PBE run on SrZrO3 (space group Imma), -0.8% biaxial strain in the (001) plane finished: lattice constant a = 5.810 Å, lattice constant b = 8.158 Å, lattice constant c = 5.895 Å, density = 5.392 g/cm³, mean distance to the nearest neighbour = 2.182 Å, shortest distance from Zr to its first shell of neighbours = 2.096 Å [measured: unstrained SrZrO3 (Pnma): density = 5.48 g/cm³]
LDA run on GeMgN2 (space group R3m, #160) finished: formation energy = -0.63 eV per atom
PBE run on AlAuTe2 (space group P3m1, #156) finished: density of states within about 0.2 eV of the Fermi level = 0.264 states/eV per atom, mean Fermi velocity = 3.152 10⁵ m/s
PBEsol run on C3Fe17Sc2 (space group R-3m, #166) finished: density of states within about 0.4 eV of the Fermi level = 1.064 states/eV per atom, spin polarisation near the Fermi level = -6.08 %, largest spin moment on one atom = 2.323 μB